triclinic TaV₂S₆ [P1̄] by r²SCAN+rVV10 → electric field gradient Vzz at Ta -9.71 ×10²¹ V/m², ηQ(Ta) 0.16, magnitude of e²qQ/h at the Ta site 744 MHz, position of the highest-frequency peak in the tantalum NQR spectrum 159 MHz
EuBi2 [Cmcm] by r²SCAN+rVV10 → electric field gradient Vzz at Eu 0.89 ×10²¹ V/m², ηQ(Eu) 0.89, magnitude of e²qQ/h at the Eu site 19.5 MHz, position of the highest-frequency peak in the europium NQR spectrum 5.24 MHz
orthorhombic DyRu₂SiC [Cmcm] by r²SCAN → electric field gradient Vzz at Ru -8.37 ×10²¹ V/m², ηQ(Ru) 0.50, magnitude of e²qQ/h at the Ru site 93.1 MHz, position of the highest-frequency peak in the ruthenium NQR spectrum 26.8 MHz, electric field gradient Vzz at Si 1.84 ×10²¹ V/m², ηQ(Si) 0.33
cubic Ni₃Al₄ [Ia3̄d] by r²SCAN → electric field gradient Vzz at Ni -1.36 ×10²¹ V/m², ηQ(Ni) 0.18, magnitude of e²qQ/h at the Ni site 5.34 MHz, position of the highest-frequency peak in the nickel NQR spectrum 2.69 MHz
Pb2MnWO6 [Pnma] by r²SCAN+U → electric field gradient Vzz at W -17.7 ×10²¹ V/m², ηQ(W) 0.97
monoclinic MoCrC [P2₁/c] by r²SCAN → electric field gradient Vzz at Mo -8.82 ×10²¹ V/m², ηQ(Mo) 0.91, magnitude of e²qQ/h at the Mo site 4.69 MHz, position of the highest-frequency peak in the molybdenum NQR spectrum 1.26 MHz, electric field gradient Vzz at Cr 2.69 ×10²¹ V/m², ηQ(Cr) 0.83
orthorhombic BaRh₃BAs [Cmcm] by r²SCAN → electric field gradient Vzz at Ba -4.10 ×10²¹ V/m², ηQ(Ba) 0.42, magnitude of e²qQ/h at the Ba site 23.4 MHz, position of the highest-frequency peak in the barium NQR spectrum 12.0 MHz, electric field gradient Vzz at B 0.14 ×10²¹ V/m², ηQ(B) 0.07
NaLiPuCl5 [C2/c] by r²SCAN+U → electric field gradient Vzz at Na 0.94 ×10²¹ V/m², ηQ(Na) 0.77, magnitude of e²qQ/h at the Na site 2.37 MHz, position of the highest-frequency peak in the sodium NQR spectrum 1.30 MHz, electric field gradient Vzz at Li -0.025 ×10²¹ V/m², ηQ(Li) 0.99
monoclinic FrInBi₂ [C2/c] by r²SCAN+rVV10 → electric field gradient Vzz at Fr 8.49 ×10²¹ V/m², ηQ(Fr) 0.46, electric field gradient Vzz at In 3.31 ×10²¹ V/m², ηQ(In) 0.55, magnitude of e²qQ/h at the In site 61.8 MHz, position of the highest-frequency peak in the indium NQR spectrum 10.0 MHz
orthorhombic La₃AlO [Cmcm] by r²SCAN+rVV10 → electric field gradient Vzz at Al 2.75 ×10²¹ V/m², ηQ(Al) 0.48, magnitude of e²qQ/h at the Al site 9.76 MHz, position of the highest-frequency peak in the aluminum NQR spectrum 2.81 MHz, electric field gradient Vzz at O -0.38 ×10²¹ V/m², ηQ(O) 0.76
monoclinic HfTi₂Ni₃PdAs₄ [Pm] by r²SCAN → electric field gradient Vzz at Hf -11.6 ×10²¹ V/m², ηQ(Hf) 0.19, magnitude of e²qQ/h at the Hf site 944 MHz, position of the highest-frequency peak in the hafnium NQR spectrum 202 MHz
rhombohedral Ni₃PtAl₄ [R3] by r²SCAN → electric field gradient Vzz at Ni 0.50 ×10²¹ V/m², ηQ(Ni) 0.78, magnitude of e²qQ/h at the Ni site 1.95 MHz, position of the highest-frequency peak in the nickel NQR spectrum 1.07 MHz